{"compound": "the gas-phase ion-pair formation e⁻ + TaCl(OEt) → TaCl⁻ + OEt⁺ (rearranged) + e⁻", "method": "r²SCAN-D4//ωB97X-D3(BJ)", "remark": "not checked against measurements; a ground state's spin is unsure", "thermochemical threshold Eth(0 K) [eV]": 10.73}
{"compound": "a-GaZnO (Ga:Zn = 1:1)", "system": "O atom (bonded to 4 Zn at 1.96 to 2.09 Å), defect-free, quenched sample 2", "method": "HSE06 on r²SCAN geometries", "remark": "such values missed their lab check; a learned potential made the glass", "NQCC C_Q for ¹⁷O [MHz]": 0.94}
{"compound": "aqueous equilibrium [Co(SO4)(H2O)5] + SO4²⁻ ⇌ [Co(SO4)2(H2O)4]²⁻ + H2O", "system": "ligand, in any protonation state: sulfate", "method": "PBE0-D3(BJ)/SMD//B3LYP-D4 with no outer waters", "remark": "the same calculation in ωB97M-V/SMD missed its lab check; the method's mean absolute error on like measurements is 8.8 log units", "log10 K_assoc at T = 25 °C": 7.6}
{"compound": "4H-SiC", "space_group": "P63mc", "system": "As on Si's site next to interstitial N, 4H polytype, charge +1, spin 1/2, on the quasi-cubic site of Si, about C1 symmetry, nucleus: As with 4 C at 1.84 to 1.92 Å, part of the defect, 1.84 Å from the atom with the most spin", "method": "r²SCAN on HSE06 geometries", "arsenic-75 quadrupolar coupling constant CQ [MHz]": -41.4, "local spin population from Voronoi analysis [electrons]": -0.004}